DFT results

r²SCAN predicts that cubic TiTaFe<sub>4</sub> in F-43m has a formation enthalpy of -0.14 eV/atom.

r2SCAN+rVV10 gives monoclinic RbMgSbSe<sub>3</sub> in P2<sub>1</sub>/m a formation enthalpy of -0.99 eV/atom.

r²SCAN gives hexagonal WIrB<sub>4</sub> in P-6m2 a formation enthalpy of -0.24 eV/atom.

r2SCAN+rVV10 gives monoclinic Cs<sub>2</sub>RbGe<sub>2</sub>Cl<sub>7</sub> in C2/m a formation enthalpy of -1.69 eV/atom.